How well do first-principles methods describe Pd5B2 (C2/c)?

Band gap. Calculations give 0.00 eV with DFT (PBEsol) and 0.00 eV with r2SCAN meta-GGA. Measurements give 0 eV (metallic, no gap).

Resistivity at 300 K. Calculations give 19.2 μΩ cm with r2SCAN meta-GGA. Measurements give 26 μΩ cm (293 K).